PBEsol ΔSCF on r²SCAN+rVV10 geometries gives a Zr atom (in C6H16N2Zr; bonded to 2 N, and to 2 O of the surface) of the adsorbed product of the step O-H* + O-Zr(NEtMe)3* → (O)2Zr(NEtMe)2* + HNEtMe (earlier: Zr(NEtMe)4 binds at O-H and loses NEtMe as HNEtMe) on amorphous SiO₂ bearing 4.1 OH groups per square nanometer (adsorbate coverage of 0.69 per nm²) (remark: not checked against measurements; one small patch, and a learned potential made the glass; the surface is metastable, as it has a lower form; the product may have lower forms; less sure for a transition metal in a compound) a core-level Zr 3d5/2 binding-energy shift (relative to Zr bonded to 4 N in gaseous Zr(NEtMe)4) of 1.48 eV.
PBEsol ΔSCF on r²SCAN+rVV10 geometries gives a surface Zr atom (bonded to 6 O; 1.3 Å below the adsorbate-free surface's top heavy atom) beside intact adsorbed AlMe2Cl on monoclinic ZrO₂(1̄11) hydroxylated to 4.5 bridged OH groups/nm² (adsorbate coverage of 0.75 per nm²) (remark: its lab check passed, but had no case like this; partly dissociated, with a bond stretched by over 18%; a bond of the surface opens; less sure for a transition metal in a compound) a Zr 3d5/2 core-level shift with respect to the substrate line of 0.40 eV.
PBEsol ΔSCF on r²SCAN+rVV10 geometries predicts that a Zr atom (in C11H24N3Zr; bonded to 3 N and 5 C, and to O of the surface) of reacted ZrCp(NMe2)3 (turned into C11H24N3Zr (with H from the slab, on O)) on β-Si3N4(0001) with 6.0 OH and 6.0 NH per nm² (coverage 0.67 per nm²) (remark: not checked against measurements; the surface is metastable, as it has a lower form; other products may be lower; less sure for a transition metal in a compound) has a Zr 3d5/2 core-level shift (CLS) vs. gas-phase CpZr(NMe2)3 Zr bonded to 3 N and 5 C of 0.58 eV.
PBEsol ΔSCF on r²SCAN+rVV10 geometries predicts that a Zr atom (bonded to 4 Cl, and to 3 O of the surface) of intact adsorbed ZrCl4 on AlN(0001), with OH on three in four of the top Al atoms and H2O on the rest (coverage 1.00 per nm²) (remark: not checked against measurements; the slab has an unscreened polarization field; the surface is metastable, as it has a lower form; partly dissociated, with a bond stretched by over 18%; a bond of the surface opens; less sure for a transition metal in a compound) has a ΔBE(Zr 3d5/2) vs. gas-phase ZrCl₄ (reference Zr bonded to 4 Cl) of -2.24 eV.